Calculated properties

4H-SiC (P63mc), Cl on C's site, 4H polytype, charge -1, on the C site with 4 Si at 1.88 to 1.90 Å, atom: C with 4 Si at 1.86 to 1.89 Å, 5.4 Å from the defect by r²SCAN ΔSCF (remark: such values missed their lab check) -> core-level C 1s binding-energy shift (relative to the same site in the perfect crystal) -0.48 eV, core-level C 1s binding-energy shift (relative to the mean over C's sites in the perfect crystal) -0.50 eV, initial-state part of the C 1s shift (relative to the same site in the perfect crystal) -0.42 eV, final-state (screening) part of the C 1s shift (relative to the same site in the perfect crystal) -0.06 eV
reaction Cu(dmap)2* → Cu(CH3N(CH3)CH2CH(CH2)O)(dmap)* + H* on Al-terminated θ-CuAl2(001) precovered with 21.9 Cu per nm², 1.83 nm² cell, dmap: 1-dimethylamino-2-propoxide by r²SCAN+rVV10//rev-vdW-DF2 (remark: the same calculation in rev-vdW-DF2 missed its lab check on clean surfaces' barriers; the surface itself rearranges; a bond is so stretched that an adsorbate may be little more than its pieces; the layer has a lower arrangement that the search missed; the barrier may be far too high, as the path may not begin at the reactant's lowest pose; the layer rearranges into a lower form than its reference; the layer is metastable) -> activation barrier from the adsorbed reactant 1.97 eV
amorphous In-Ga-Zn-O (In:Ga:Zn = 3:2:1), O atom (bonded to 2 In, 1 Ga and 1 Zn at 2.01 to 2.15 Å), defect-free, melt-quenched sample 1 by LAK on r²SCAN geometries (remark: such values missed their lab check; a learned potential made the glass) -> quadrupole coupling C_Q of ¹⁷O 1.75 MHz
L12 ZrIr3 by TASK (remark: not checked against measurements) -> Fermi surface area summed over both spins 36.8 Å⁻², mean Fermi velocity 7.08 ×10⁵ m/s, density of states at the Fermi level 0.570 states/(eV atom)
hydroxylated monoclinic ZrO2(-111) slab carrying 2.3 terminal OH groups, 2.3 bridging OH groups and 2.3 H2O molecules per square nanometer, band of the free O-H stretch of hydrogen-bonded OH2 bonded to Zr (3 modes per cell), simulation cell of 1.3 nm² by rev-vdW-DF2 -> mean length of the stretching bonds 0.979 Å
gaseous InH2(OEt), name: ethoxodihydridoindium by ωB97M-V without VV10//ωB97X-D3(BJ) (remark: not checked against measurements) -> mean static electronic polarizability 10.0 Å³
low quartz (silicon(IV) oxide), (C_Si–H_i) defect complex, lowest-energy configuration for each charge state by DD-r²SCAN (remark: not checked against measurements) -> transition level above valence band (+1/-1) 6.72 eV, pressure coefficient of the transition level's height above the valence band (+1/-1) 46 meV/GPa, pressure coefficient of the transition level's depth below the conduction band (+1/-1) 83 meV/GPa
the gas-phase reaction SiMe3(OMe) + H2O → SiMe3(OH) + MeOH by transition-state theory on ωB97M(2)//PBE0-D3(BJ) (remark: not checked against measurements; the barrier from the reactants' complex may be much higher) -> log10 of the rate per molecule in s⁻¹ under 100 Pa of the co-reactant (200 °C) -12.2, log10 of the rate per molecule in s⁻¹ under 100 Pa of the co-reactant (300 °C) -9.7, log10 of the rate per molecule in s⁻¹ under 100 Pa of the co-reactant (400 °C) -8.0
gaseous InCl2(OH), name: dichloro(hydroxo)indium by binary-encounter-Bethe (BEB) theory on Hartree-Fock orbitals with an ωB97M-V threshold (remark: not checked against measurements) -> electron-impact ionization rate coefficient (Maxwellian electrons, kT = 2 eV) 1.5e-16 m³/s, electron-impact ionization rate coefficient (Maxwellian electrons, kT = 3 eV) 1.6e-15 m³/s, electron-impact ionization rate coefficient (Maxwellian electrons, kT = 5 eV) 1.3e-14 m³/s, electron-impact ionization rate coefficient (Maxwellian electrons, kT = 10 eV) 7.1e-14 m³/s
amorphous ZrO2 layer contacted on both sides by Pt(111), Zr atom (bonded to 6 O at 2.00 to 2.27 Å; 3.9 Å into the amorphous ZrO2 from the electrode's outer plane) in a stack by PBEsol ΔSCF on r²SCAN geometries (remark: atoms' shifts narrowly missed their lab check; one small model of the interface; the shift's zero is unsure by a few tenths of an eV) -> core-level Zr 3d binding-energy shift (relative to the mean line 3 to 5.5 Å from the metal in the amorphous ZrO2) 0.07 eV, initial-state part of the Zr 3d shift (relative to the mean line 3 to 5.5 Å from the metal in the amorphous ZrO2) 0.06 eV, final-state (screening) part of the Zr 3d shift (relative to the mean line 3 to 5.5 Å from the metal in the amorphous ZrO2) 0.01 eV
cubic barium difluoride (BaF2) (Fm-3m, no. 225), (110) surface plane, fluorite-type structure, 15.3 Å slab, with a stepped cut in a cell of 4.38 × 12.39 Å, for the F atom 2.14 Å below the outermost atom by r²SCAN -> Bader charge -0.85 e, shortest F-Ba distance (the lower of its 2 distinct values) 2.542 Å, shortest F-Ba distance (the higher of its 2 distinct values) 2.543 Å
substoichiometric polar Pca2_1 HfO2 with uncompensated oxygen vacancies occupying 1.56% of the O sublattice, (111) film at +2% biaxial strain, Hf32O63 cell, uniform polarization reversal through the tetragonal structure by HSE06 on r²SCAN+rVV10 geometries (remark: not checked against measurements) -> switching barrier 64.1 meV per formula unit
Co(0001) (clean surface), ordered monolayer of the amine C6H7N (R-NH2 → RNH2*, R = phenyl), packing density 3.81 molecules/nm², 2 per supercell by rev-vdW-DF2 (remark: not checked against measurements; uncertain by about 0.2 μB) -> change in the ferromagnetic slab's spin moment on coating -0.2 μB per molecule
adsorbate-free W (110) facet, Ru atom (in C5H5Ru; bonded to 5 C, and to 4 W of the surface) of the adsorbed product of the step RuCp2 → Ru(C5H5)* + C5H5*, adsorbed at an areal density of 0.88/nm² by RPBE ΔSCF on r²SCAN+rVV10 geometries (remark: not checked against measurements; the product may have lower forms; less sure for a transition metal in a compound) -> core-level Ru 3d5/2 binding-energy shift (relative to Ru bonded to 10 C in gaseous RuCp2, after adding the adsorbate-free surface's work function) -1.38 eV
amorphous In-Ga-Zn oxide (In:Ga:Zn = 2:1:2), In atom (bonded to 6 O; 2.78 Å from the defect) at interstitial H (charge +1; as a hydroxyl; nearest metals In at 2.5 Å, In at 2.7 Å, In at 2.8 Å, Zn at 2.8 Å and In at 2.9 Å) by HSE06 on r²SCAN geometries (remark: such values missed their lab check, which had only other elements; a learned potential made the glass; includes a lasting rearrangement of the glass) -> quadrupole coupling C_Q of ¹¹⁵In 333 MHz
indium monophosphide (InP), C_P, [defect] = 1×10²⁰ cm⁻³, q = -1, ignoring scattering from mobile carriers by HSE06 (partly with r²SCAN force constants) + T-matrix and Boltzmann transport (remark: the same calculation in r2SCAN missed its lab check on dopants that give free carriers; the defect's scattering is probably a little low) -> reduction of the lattice thermal conductivity at 300 K 36 %, added thermal resistivity at 300 K 7.8 m K/kW